First-principles data

| Formula | Space group | Case | Functional | Remark | Result |
|---|---|---|---|---|---|
| β-Ga2O3 | C2/m | Ca on Ga's site next to interstitial Ga, charge +2, on the Ga site with 4 O at 1.84 to 1.87 Å and the Ga site with 6 O at 1.94 to 2.07 Å | r²SCAN | such values missed their lab check | initial-state ΔBE(O 1s) vs. defect-free crystal (single atom at r = 3.4 Å from defect center) 1.17 eV; initial-state ΔBE(O 1s) vs. defect-free crystal (single atom at r = 4.1 Å from defect center) 0.83 eV; initial-state ΔBE(O 1s) vs. defect-free crystal (single atom at r = 4.4 Å from defect center) -0.53 eV |
| monoclinic HfO2 | - | S–Al complex (SO–AlHf), charge state +3, at the O site coordinated by 3 Hf at 2.04–2.14 Å | r²SCAN | such values missed their lab check | initial-state ΔBE(O 1s) vs. defect-free crystal (single atom at r = 3.2 Å from defect center) 0.72 eV; initial-state ΔBE(O 1s) vs. defect-free crystal (single atom at r = 3.3 Å from defect center) 0.78 eV; initial-state ΔBE(O 1s) vs. defect-free crystal (single atom at r = 3.4 Å from defect center) 0.68 eV; initial-state ΔBE(O 1s) vs. defect-free crystal (single atom at r = 3.5 Å from defect center) 0.97 eV; initial-state ΔBE(O 1s) vs. defect-free crystal (single atom at r = 3.8 Å from defect center) 1.07 eV; initial-state ΔBE(O 1s) vs. defect-free crystal (single atom at r = 5.6 Å from defect center) 0.88 eV |
| ordered Hf0.5Zr0.5O2 | Pc | Ti–F complex (TiHf–FO), polar orthorhombic, layer-by-layer Hf/Zr ordering on (001), defect charge +1, O site (nearest neighbors: 2 Hf at 2.04–2.13 Å, 1 Zr at 2.17 Å) | r²SCAN | such values missed their lab check | initial-state ΔBE(O 1s) vs. defect-free crystal (single atom at r = 1.9 Å from defect center) 0.30 eV; initial-state ΔBE(O 1s) vs. defect-free crystal (single atom at r = 2.0 Å from defect center) 0.53 eV; initial-state ΔBE(O 1s) vs. defect-free crystal (single atom at r = 2.1 Å from defect center) 0.32 eV; initial-state ΔBE(O 1s) vs. defect-free crystal (single atom at r = 2.5 Å from defect center) 0.14 eV; initial-state ΔBE(O 1s) vs. defect-free crystal (single atom at r = 3.0 Å from defect center) 0.15 eV; initial-state ΔE_B(O 1s), defective minus perfect crystal, for a single atom 3.1 Å from the defect centre (lower signed value of 2 site types there) 0.00 eV |
| tetragonal GeO2 | - | H–vacancy complex (H_i–V_O), charge state +1 | r²SCAN | such values missed their lab check; the H fills the vacancy | initial-state ΔBE(O 1s) vs. defect-free crystal (single atom at r = 3.2 Å from defect center) 0.24 eV; initial-state ΔBE(O 1s) vs. defect-free crystal (single atom at r = 4.0 Å from defect center) 0.64 eV |